PET-OMAD-S (machine-learned potential) gives orthorhombic CoRh$_{2}$S$_{2}$Se$_{2}$ (#74) an atomic volume of 17 Å³/atom.

DFT-PBEsol gives triclinic C$_{3}$MoTaTi$_{2}$ (#2) an electronic DOS in a window of about ±0.4 eV centered on the Fermi energy of 0.427 states/eV per atom.

PET-OMAD-S (machine-learned potential) predicts that tetragonal GaZn$_{2}$Zr (#139) has an elastic constant C$_{44}$ of 15.99 GPa, an isotropic Poisson ratio (VRH) of 0.373, a polycrystalline longitudinal sound velocity of 4.173 km s⁻¹, a transverse elastic wave velocity in the polycrystal of 1.878 km s⁻¹ and a Debye temperature Θ$_{D}$ from the average sound velocity of 247.6 K.

PET-OMAD-S (machine-learned potential) gives hexagonal Ga$_{3}$Ir$_{2}$RuSc$_{3}$ (#189) a formation energy of -0.8 eV/atom.